First-principles data

Q: What does SevenNet-0 (machine-learned potential) give for Ca1 O6 Pb2 Sr1 in Pmc21?
A: The bulk elastic modulus is 102 GPa.

Task: estimate the GGA-PBEsol result for In2 N1 P1 Sc4 Y2 in I4/mmm.
Answer: bulk elastic modulus 87 GPa

Q: What does PET-OMat-S (machine-learned potential) give for Al4 Cu1 Ni5 in P4/mmm?
A: The bulk elastic modulus is 161 GPa.

Q: What does PET-OMat-S+D3(BJ) (machine-learned potential) give for AgHg2AlS4 in I-42m?
A: The bulk elastic modulus is 62 GPa.

Q: What does PBEsol+D3(BJ)-ATM give for Cd1 Mg3 S3 Se1 in Pmm2?
A: The bulk elastic modulus is 59 GPa.

Q: What does PET-OMAD-S (machine-learned potential) give for C1 Hf3 N3 Zr1 in Pmmm?
A: The bulk elastic modulus is 249 GPa.

Task: estimate the GGA-PBEsol result for I2 O2 Sr2 Zn1 in C2/m.
Answer: bulk elastic modulus 36 GPa

Q: What does GGA-PBEsol give for B2 Co2 Mn1 Ni1 in Fmm2?
A: The bulk elastic modulus is 250 GPa.

Task: estimate the PET-OMat-S (machine-learned potential) result for C2 Ge1 Nb4 Zn1 in P-6m2.
Answer: bulk elastic modulus 163 GPa

Task: estimate the GGA-PBEsol result for Bi1 Ga2 Sb1 in I-42d.
Answer: bulk elastic modulus 46 GPa

Q: What does HISS+SOC give for Au1 Br2 K1 in P63/mmc?
A: The bulk elastic modulus is 9 GPa.

Q: What does HSE give for Cd1 Hg1 S1 Te1 in Pmm2?
A: The bulk elastic modulus is 48 GPa.